First-principles data

According to optB88-vdW//rev-vdW-DF2, the reaction Ni(Me-amd)2* → Ni(Me-amd)* + Me-amd* on Al/Ni-terminated NiAl(110) precovered with 21.9 Ni per nm² (1.64 nm² cell, Me-amd: N,N'-dimethylacetamidinate) (remark: the same calculation in rev-vdW-DF2 missed its lab check on clean surfaces' barriers; DFT didn't follow the whole path) has an apparent activation energy relative to the gas-phase reactant of -4.22 eV.